First-principles data

Compound  Space group  Theory  Remark  Result
Pd2TiSb  P4/mmm  r2SCAN meta-GGA  -  Ti NQCC (absolute value) 8.21 MHz; highest Ti NQR frequency 1.76 MHz; Vzz(Sb) 19.4 ×10²¹ V/m²; asymmetry parameter η of the Sb EFG tensor 0.00; Sb NQCC (absolute value) 255 MHz; highest Sb NQR frequency 76.6 MHz
Mn2AlC  R3m  r2SCAN meta-GGA  -  450 nm reflectance 48 %; 550 nm reflectance 52 %; 633 nm reflectance 54 %; 650 nm reflectance 53 %
potassium lithium selenide KLiSe  P4/nmm, No. 129  r2SCAN meta-GGA  -  Li NQCC (absolute value) 0.058 MHz; highest Li NQR frequency 0.029 MHz; Vzz(Se) 1.47 ×10²¹ V/m²; asymmetry parameter η of the Se EFG tensor 0.00
titanium tantalum carbide TiTa₅C₄  C2/m, No. 12  r2SCAN meta-GGA  -  unscreened Drude ħω_p 3.31 eV; minimum principal-axis bare plasma energy ħω_p,min 2.37 eV; position of the lowest plasmon resonance 23.20 eV; solar absorptance at zero transmittance 47 %; luminous transmittance of a 10 nm thick film 23 %; spectral width of the indefinite-permittivity range 0.00 eV
CsCrPuS3  Cmcm  r2SCAN+rVV10  -  magnetic moment per atom 1.5 μ_B/atom
CaBr₂·4H₂O  P1̄, No. 2  r2SCAN+rVV10  -  minimum oxygen–hydrogen bond distance d_min 0.98 angstrom; minimum hydrogen–bromine bond distance d_min 2.26 angstrom; minimum calcium–oxygen bond distance d_min 2.35 angstrom
MgHfCoPt  F-43m  r2SCAN meta-GGA  -  unscreened Drude ħω_p 4.05 eV; position of the lowest plasmon resonance 14.21 eV; solar absorptance at zero transmittance 48 %; luminous transmittance of a 10 nm thick film 24 %; mean interband ε″ (800–2500 nm) 21
schreibersite (Fe₂NiP)  -  r2SCAN meta-GGA  metallic, and in good metals electrons carry most of the heat  K/G 2.49; speed of longitudinal sound waves 6.07 km/s; transverse sound velocity 3.11 km/s; mean acoustic wave velocity 3.48 km/s; Debye temperature θD 464 K; minimum phonon thermal conductivity 1.4 W/(m K)
MgAg₅In₂ intermetallic  I4/mmm, No. 139  r2SCAN meta-GGA  -  imaginary part of the interband dielectric function at 0.5 eV 59; imaginary part of the interband dielectric function at 0.75 eV 21; imaginary part of the interband dielectric function at 1 eV 25; imaginary part of the interband dielectric function at 1.25 eV 32; imaginary part of the interband dielectric function at 1.5 eV 21; imaginary part of the interband dielectric function at 2 eV 7.9
defect stannite zinc gallium selenide  -  r2SCAN meta-GGA  -  Ga NQCC (absolute value) 0.608 MHz; highest Ga NQR frequency 0.304 MHz; Vzz(Se) -21.8 ×10²¹ V/m²; asymmetry parameter η of the Se EFG tensor 0.49
Ti5RhGa6  Immm  r2SCAN meta-GGA  -  electronic DOS at the Fermi energy 0.67 per eV per atom
Ce₂AmBi₃ intermetallic  P3̄m1, No. 164  r2SCAN+rVV10  -  mean interband ε″ (800–2500 nm) 13
bismuth protactinium sulfide BiPaS₃  P2₁/m, No. 11  HSE06 hybrid DFT  -  computed E_gap 0.4 eV
calcium cadmium telluride Ca₄CdTe₅  R3̄m, No. 166  r2SCAN+rVV10  -  4d-projected electron count per Cd site in the occupied bands 10; DOS-weighted average of E − E_VBM over occupied Cd 4d states -8.31 eV; 5s-projected electron count per Te site in the occupied bands 1.9; DOS-weighted average of E − E_VBM over occupied Te 5s states -10.25 eV; 5p-projected electron count per Te site in the occupied bands 5.3; DOS-weighted average of E − E_VBM over occupied Te 5p states -1.71 eV
silver palladium oxide AgPdO₃  Cmmm, No. 65  r2SCAN meta-GGA  -  mean interband ε″ (800–2500 nm) 10
SrYPt2  P4/mmm  r2SCAN meta-GGA  -  Bader partial charge averaged over Sr sites 1.34 e; Bader partial charge averaged over Y sites 1.76 e; Bader partial charge averaged over Pt sites -1.55 e
AgScS2  R3m  r2SCAN meta-GGA  -  me* (∥ ab) 0.66 mₑ; electron effective mass me* along the c direction 1.9 mₑ
sodium barium neptunium sulfide Na₃Ba₂NpS₆  C2/m, No. 12  r2SCAN+rVV10  -  hole effective mass along the b axis 6.3 mₑ; mh* (4° from a) 9.0 mₑ; m* of holes at 4° from the normal to (001) 48 mₑ
SrRhCd2  Cmcm  r2SCAN meta-GGA  -  450 nm reflectance 59 %; 550 nm reflectance 60 %; 633 nm reflectance 63 %; 650 nm reflectance 64 %
pyrochlore Hg₂Ni₂SF₆  -  r2SCAN+U  -  K0 104 GPa
BaMg₇Ag₅ intermetallic  Imm2, No. 44  r2SCAN meta-GGA  -  imaginary part of the interband dielectric function at 3 eV 5.4; imaginary part of the interband dielectric function at 5 eV 2.9
thorium nickel germanide ThNi₂Ge₂  I4/mmm, No. 139  r2SCAN meta-GGA  -  absorption cross section per unit volume of a small sphere in water from 400 to 700 nm 17 μm²/μm³; absorption cross section per unit volume of a small sphere in water from 700 to 1350 nm 7.7 μm²/μm³
K₂PbAs₂O₇  R32, No. 155  r2SCAN meta-GGA  -  convex hull distance ΔE_hull 85 meV atom⁻¹; cohesive energy per atom 4.09 eV/atom; density 4.22 g/cc; formation energy E_f calculated with spin–orbit coupling (SOC) -1.546 eV/atom
KPSe₂S  Immm, No. 71  r2SCAN+rVV10  -  average volume per atom 28 Å³ per atom